DFT results

formula, symmetry, system, method, remark, result
MgAl2O4 glass, -, "one Ne atom, at one cell's bottleneck, in a ring of 5 Al, 1 Mg and 6 O atoms, centred 1.8 Å from the nearest atom of the undisturbed glass, closest contact Ne to Mg 2.08 Å", r²SCAN on r²SCAN+rVV10 geometries, not checked against measurements; a learned potential made the glass, E_a for permeation (highest transition state on the easiest route through the glass vs. the free gas) 2.21 eV; migration energy E_m (deepest site to the peak of the lowest-barrier path across the glass) 2.11 eV
"hydroxylated monoclinic HfO2(-111), with 2.3 terminal OH, 2.3 bridging OH and 2.3 H2O per nm²", -, "reaction O-H* + Hf(NMe2)4 → O-Hf(NMe2)3* + HNMe2 (first ligand exchange), 1.31 nm² cell", r²SCAN+rVV10, not checked against measurements, "E(separated products) − E(separated reactants) -2.41 eV; E_rxn at the preferred site among those considered (non-interacting reactants to non-interacting products) -3.02 eV; net energy change for adsorption plus surface reaction, starting from separated reactants and excluding product desorption -2.99 eV; desorption energy of the gaseous byproduct 0.58 eV"
V_O + 2F defect close to the HfO2/GaN(0001) interface, -, "0.8 Å into the amorphous HfO2 from interface 1, the Ga face, (0001), of GaN against HfO2", HSE, one site in one model, net spin magnetic moment in charge state 0 0.00 μB
the reaction NH3* → NH2* + H* on Ru(0001) precovered with 6.9 Cl per nm², -, 1.02 nm² cell, rev-vdW-DF2, not checked against measurements, ΔE_rxn (species adsorbed separately) 0.72 eV
cubic RuTi, No. 221, "Ni diffusing by the vacancy mechanism, on Ti's site, paired with a vacancy of Ti, rich limits set by the pure elements or spontaneous vacancies, ignoring other compounds", r²SCAN, this method missed its lab check; an upper bound; diffusion in real samples may be far faster, Ru-rich activation energy for diffusion via equilibrium vacancies 5.00 eV; Ti-rich activation energy for diffusion via equilibrium vacancies 6.70 eV
"bond-breaking step MoOF4* → MoF4* + O* on fluorine-precovered molybdenum (110), 10.7 F nm⁻²", -, 1.12 nm² cell, harmonic transition-state theory on r²SCAN+rVV10//rev-vdW-DF2, "the same calculation in rev-vdW-DF2 missed its lab check on clean surfaces' barriers; the layer has a lower arrangement that the search missed; the layer rearranges into a higher form than its reference, and a lower one may exist; the barrier may be far too high, as the top wasn't joined to the reactant; no saddle, as the path falls straight to the products; may be too fast, as any rise to the separated fragments isn't counted", "log10 γ (reaction probability per gas-phase collision with the surface, no blocking by the layer, 300 °C) 0.0"
"In-Ga-Zn oxide (amorphous, 3:2:1 metal atomic ratio)", -, "O atom (bonded to 3 In and 1 Ga; 3.86 Å from the defect) at interstitial H (charge +1; as a hydroxyl; nearest metals Ga at 2.5 Å, In at 2.7 Å, Zn at 2.8 Å, Ga at 3.1 Å and In at 3.1 Å)", r²SCAN, such values missed their lab check; a learned potential made the glass; includes a lasting rearrangement of the glass, C_Q(¹⁷O) 3.21 MHz; EFG asymmetry parameter η 0.58
one V atom on free-standing monolayer 1H-MoSe2 with two neighbouring empty Se columns, -, at the transition state for passing through, r²SCAN+rVV10, -, E_def of the sheet 1.13 eV
"NH2- and NH-covered beta-phase Si3N4(0001) (6.0 and 6.0 per nm², respectively)", -, "C atom (in a molecule with no bond to the surface; bonded to 3 H and C; one of 2 alike) of intact adsorbed Hf(MeCp)2Me(OMe), coverage 0.67 per nm²", HSE06 ΔSCF on r²SCAN+rVV10 geometries, not checked against measurements, core-level C 1s binding-energy shift (relative to C bonded to 3 H and C in gaseous Hf(MeCp)2Me(OMe)) -1.33 eV
single aluminum adatom on a bare GaAs(110) surface, -, -, GGA-PBEsol, the same calculation in r2SCAN+rVV10 missed its lab check on barriers, minimum activation energy for surface diffusion by hopping 0.370 eV; hopping barrier in the direction with the second-lowest diffusion barrier 0.756 eV
formation of Al(C2H4)(C2H5)2 and HF from Al(C2H5)3 and a free F atom via gas-phase abstraction, -, -, r²SCAN-D4//ωB97X-D3(BJ), -, enthalpy change from reactants to products at 298 K -215.4 kJ/mol
Ni diffusion in bulk fcc Rh, -, -, r²SCAN, this method missed its lab check, migration energy of the Ni–vacancy pair on Rh sites 1.63 eV